Simulation summary

Compound; Symmetry; Case; Method; Remark; Result
Pd6InSb; P-6m2; neutral Pd vacancy (site 1 of 2), 24-atom cell, from the pure elements; MACE-MPA-0 (machine-learned potential); -; energy of formation 0.87 eV
monoclinic IrAsTe; P21/c; (001) face, t_film = 9.3 Å; PBEsol; doubtful: the gap is so narrow that the bands may be crossed or inverted; calculated bandgap 0.06 eV
tetragonal Ga2GeBi; I-42d; neutral Ar interstitial, simulation box of 32 atoms; HISS; -; electronic density of states near the Fermi level (within about 0.4 eV) 0.262 states/eV per atom
Mg3Cd2HgTe6; P3m1; neutral Cd-on-Hg antisite, 48-atom cell, from the pure elements; PBEsol; -; energy of formation -0.49 eV
tetragonal Hf4Ru3Ir; I4/mmm; -; PBEsol; -; calculated bandgap 0.00 eV
SrIn2Bi; Pmmn; (100) surface, 9.7 Å film; HSE06; -; electronic density of states near the Fermi level (within about 0.2 eV) 0.261 states/eV per atom
monoclinic Pd8AuIn2; C2/m; (001) face, t_film = 12.1 Å; r2SCAN; -; "average nearest-neighbour interatomic distance 2.729 angstrom; separation of the film's two opposite outermost atomic planes 11.20 angstrom; shortest interatomic distance d_min 2.704 angstrom"
Ruddlesden-Popper Sr3Fe2O6; -; (101) face, t_film = 3.7 Å; HSEsol; not the ground state; calculated bandgap 3.43 eV
tetragonal VNbW2O10; P4mm; neutral W self-interstitial, 28-atom supercell, referenced to the pure elements; PBEsol; doubtful; energy of formation 2.92 eV
rhombohedral Y4CuZn2Ga; R-3m; (11-20) face, t_film = 12.4 Å; r2SCAN; -; electronic density of states near the Fermi level (within about 0.2 eV) 0.778 states/eV per atom
tetragonal Ti2TaBi; P4/mmm; (110) face, t_film = 4.9 Å; PBEsol; -; specific surface energy 1.42 J m-2
rhombohedral HfTi4C5; R-3m; neutral C vacancy defect (site 1 of 3), simulation box of 40 atoms; r2SCAN; -; "average outward relaxation of the first-neighbor shell around the defect 0.075 angstrom; maximum change in position of a host atom 0.095 angstrom"
tetragonal Ta3B2; P4/mbm; Zr-on-Ta substitution (12-fold site), 1 out of 24; r2SCAN; doubtful: the average over energy may be far from the value at the Fermi level itself, and can even change the other way; electronic density of states near the Fermi level (within about 0.4 eV) 0.291 states/eV per atom
tetragonal MoWO6; P4mm; neutral Mo vacancy defect, simulation box of 32 atoms; r2SCAN; doubtful: the moment doesn't fit the electron count, so bands are partly filled on this k-mesh; "total magnetization of the cell 0.630 Bohr magnetons; maximum spin magnetic moment on a single atom 0.093 Bohr magnetons"
tetragonal Ba2Fe2OSe2F2; I4/mmm; (100) face, t_film = 6.2 Å; r2SCAN; -; magnetization M 0.89 μB per atom
orthorhombic YB; Cmcm; (100) face, t_film = 3.5 Å; r2SCAN; -; "average nearest-neighbour interatomic distance 2.103 angstrom; separation of the film's two opposite outermost atomic planes 2.563 angstrom; shortest interatomic distance d_min 1.675 angstrom"
cubic Ti2MoAu; Fm-3m; (110) face, t_film = 4.5 Å; PET-OMAD-S (machine-learned potential); -; specific surface energy 1.89 J m-2
Cr2Ag2SbS6; C2/m; -; PBEsol+U+SOC; -; "maximum spin magnetic moment on a single atom 3.091 Bohr magnetons; largest magnitude of the atomic orbital moment μL 0.029 Bohr magnetons"
CrPt6Ga; P4/mmm; neutral Pt vacancy (next to 4 Cr and 8 Pt), 32-atom cell; PBEsol; -; "electronic density of states near the Fermi level (within about 0.4 eV) 0.875 states/eV per atom; electron spin polarization in an energy window around EF 44.16 %; total magnetization of the cell 8.415 Bohr magnetons; maximum spin magnetic moment on a single atom 2.394 Bohr magnetons"
PdNi5Se8; I-4m2; neutral Se-on-Ni antisite (4-fold site), 28-atom cell, from the pure elements; HSE06; doubtful: it includes the strain energy of another functional's geometry; energy of formation 1.88 eV
monoclinic Sc4AsPSe2; P2/m; -; LDA; -; electronic density of states near the Fermi level (within about 0.4 eV) 0.419 states/eV per atom
Ta2VO6; P42/mnm; (100) surface, 7.1 Å film; r2SCAN+rVV10; not the ground state; VBM depth below vacuum 4.68 eV
MnAl2Ge; -; (001) slab, about 8 Å thick, orientation given in the ordered crystal's axes, with indium in place of the outermost aluminum; BEEF-vdW; -; magnetization M 0.61 μB per atom
rhombohedral CuIn4MnSe8; R3m; neutral In vacancy defect (4-fold site), 28-atom supercell, referenced to the pure elements; PBEsol; -; energy of formation 2.00 eV
tetragonal Ca5RhPd4; P4/mmm; -; r2SCAN; -; volume per atom 21.0 Å3/atom
Mo5Ag; P2/m; (100) surface, 8.0 Å film; r2SCAN+SOC; doubtful: it includes the strain energy of another functional's geometry; specific surface energy 2.88 J m-2
trigonal NbVI6; P-31m; neutral Li interstitial, 24-atom supercell, referenced to the pure elements; rVV10; doubtful: the cell isn't fully relaxed; energy of formation -1.56 eV
tetragonal MoCo8; I4/mmm; (101) face, t_film = 12.7 Å; BEEF-vdW; doubtful: it includes the strain energy of another functional's geometry; specific surface energy 2.62 J m-2
orthorhombic K2MgH3F; Immm; (001) face, t_film = 13.3 Å; HISS; -; E_vac − E_CBM 0.50 eV
monoclinic Mg2Cd2SeTe3; C2; As-on-Te substitution (site 2 of 3), 1 out of 12; DD-r2SCANH; -; "calculated largest Eg near the Fermi energy 1.194 eV; calculated ε(lowest unoccupied) − ε(highest occupied) 1.095 eV; total magnetization of the cell 1 Bohr magnetons; maximum spin magnetic moment on a single atom 0.303 Bohr magnetons"
tetragonal magnesium orthotitanate (Mg2TiO4); P4122; Pt-on-Mg substitution (6-fold site), 1 out of 8; HSE06; -; energy of substitution 6.73 eV
Ag4ZnIn2; C2/m; (100) surface, 11.6 Å film; BEEF-vdW; -; specific surface energy 0.60 J m-2